Simulation summary

Mg1 Sn5 Te6 (010) surface (C2/m), 19.8 Å film / vdW-DF3-opt1 / ionization energy 4.72 eV
Cd1 Hg4 S6 Zn1 (010) surface (Cm), 6.1 Å film / LDA / ionization energy 5.86 eV
As1 Cu1 Se2, (100) thin film, about 8 Å thick (on the ordered crystal's own axes), with Sb for the outermost As / MS0 / ionization energy 4.70 eV
Tl5BiTe4, (110) film, about 9 Å thick (on the ordered crystal's own axes), with Rb for the outermost Tl / r2SCAN / ionization energy 3.88 eV
Pb3CdSSe3, neutral Se-on-S antisite in a sheet, 32-atom cell / HISS (remark: doubtful) / ionization energy 5.04 eV
Al2 B1 Ga1 N4 (100) surface (I-4), 10.6 Å film / mTASK (remark: doubtful: a missing or small moment may come from starting with too little spin, or none) / ionization energy 5.64 eV
As2 Ga3 Sb1 (110) surface (Cmc21), 8.1 Å film / HSE06 / ionization energy 5.40 eV
ordered GaTe0.5S0.5, Sn replacing Ga (Sn(Ga)) (next to 1 Ga and 3 Te) in a sheet, 1 in 18 / HSEsol (remark: doubtful) / ionization energy 4.01 eV
BaPbCl4 (P4/mmm), (101) surface, 8.2 Å film / r2SCAN / ionization energy 7.14 eV
Cd2 Mg1 S1 Te2 (010) surface (Cm), 4.4 Å film / HISS+SOC / ionization energy 6.53 eV
Mg1 O6 Si2 Sn1 (001) surface (C2/c), 10.3 Å film / MS-B86bl / ionization energy 5.61 eV
Cu1 S1 Tl1 (P4/nmm), nanosheet, 1 layer / LDA / ionization energy 3.70 eV
B1 Ga2 N3 (100) surface (Imm2), 7.4 Å film / PBEsol / ionization energy 5.42 eV
ordered Hf0.25Zr0.75S2 (R-3m), nanosheet, 1 layer / rVV10 / ionization energy 6.51 eV
Cu2InAlS2Se2 (C2), (100) surface, 8.3 Å film / HSE06 / ionization energy 5.38 eV
Ge1 Te2 (110) surface (I-42d), 20.5 Å film / HSE06 / ionization energy 5.19 eV
As1 Cu1 Ga2 Se2 (110) surface (Cmc21), 11.9 Å film / PBEsol / ionization energy 4.74 eV
VPt2SSe5 (Cm), sheet, 2 layers / rVV10 (remark: doubtful) / ionization energy 5.33 eV
ordered Sn0.4Ge0.2Si0.4 (001) surface (C2/m), 11.5 Å film, hydrogen-capped / HSE06 / ionization energy 4.67 eV
As3 Ge1 In1 Zn1 (010) surface (Cm), 6.1 Å film / PBEsol / ionization energy 4.91 eV
ordered Hf0.8Zr0.2S1.6Te0.4 (C2/m), nanosheet, 2 layers / r2SCAN / ionization energy 5.23 eV
Al1 As3 B1 Ga1 (010) surface (Imm2), 11.3 Å film / r2SCAN / ionization energy 4.89 eV
B3 Ga1 N3 P1 (11-20) surface (P3m1), 5.8 Å film / optPBE-vdW / ionization energy 5.08 eV
Ga8Te3Se5, sheet / LDA+SOC (remark: doubtful) / ionization energy 5.56 eV
Mg1 Te3 Zn2 (100) surface (I-4m2), 8.7 Å film / r2SCAN+D4 / ionization energy 5.65 eV
cotunnite PbCl2 (100) surface, 7.7 Å film / r2SCAN / ionization energy 6.84 eV
ordered Sn0.75Ge0.25S0.25Se1.75 (Cm), nanosheet, 1 layer / r2SCAN / ionization energy 6.21 eV
ordered Hg0.5Zn0.5Te (100) surface (Pna21), 3.8 Å film / HSE06 / ionization energy 5.68 eV
Cd3Zn2S5, (100) film, about 8 Å thick ({110} on the underlying cubic axes), with Te for the outermost S / sX-LDA / ionization energy 5.44 eV
Rb1 S1 Tl1 (110) surface (C2/m), 12.6 Å film / PBEsol / ionization energy 3.71 eV
Ba2SrS3, (100) film, about 11 Å thick ({110} on the underlying cubic axes), with Pb for the outermost Ba / PBEsol / ionization energy 4.79 eV
TlSe-type In0.5Ga0.5Te (100) surface, 16.5 Å film / HISS / ionization energy 5.50 eV